First-principles data

According to DFT (r2SCAN), La6Y5ScO18 (space group P21/c) has a shear modulus of elasticity of 67 GPa and a modulus of elasticity of 174 GPa.
According to DFT (PBEsol), intermetallic NiPb2 (space group P42/mnm, No. 136) has a mass density of 11.01 g/cm^3, an energy relative to the most stable decomposition products of 102 meV/atom and a N(EF) of 0.52 per eV per atom.
At the r2SCAN+rVV10, from the Fermi surface level, TiWO4 (space group C2/m) shows a ⟨ωp⟩ of 1.75 eV.
According to r2SCAN, harmonic, HgCd3As2I3 (space group Pa-3) (element: Hg) has a softest optical mode frequency at the Γ point (r2SCAN, negative for an unstable mode) of 4 cm-1, a highest zone-centre mode frequency from r²SCAN, neglecting LO–TO splitting of 263 cm-1, a lowest cell-doubling phonon frequency (r2SCAN, negative if imaginary) of 15 cm-1, a softest unstable phonon frequency calculated with the r2SCAN functional (negative, or 0 if there is none) of 0 cm-1, a highest phonon frequency calculated with r2SCAN of 263 cm-1 and a centre of gravity of the r²SCAN vibrational density of states of 95 cm-1.
At the hybrid DFT (HSE06) level, Zn3TiGe2N6 (space group Pna21, No. 33) shows a volume of 11.6 Å3/atom.
At the hybrid DFT (HSE06) level, In2SiSe (space group I-42d, No. 122) shows an E_f of -0.23 eV atom⁻¹.
At the DFT (r2SCAN) level, Ir2OsTe6 (iridium osmium telluride) (space group Pnma, No. 62) shows a B0 of 106 GPa.
At the r2SCAN, quasi-harmonic to first order level, Mg2SiO4 (space group R-3, No. 148) shows a direction-averaged linear expansion coefficient αL(300 K) computed with the r2SCAN functional of 1.1 ×10⁻⁶ K⁻¹, a mean linear CTE (300–1000 K, r2SCAN) of 2.8 ×10⁻⁶ K⁻¹, a r2SCAN-calculated mean Grüneisen constant at 300 K of 0.16 and a r2SCAN thermal pressure coefficient at 300 K of 0.36 MPa/K. When Mg2SiO4 (Pnma) is measured, the linear thermal expansion coefficient is 11 10⁻⁶/K (298 to 1273 K) and the Grüneisen parameter is 1.18.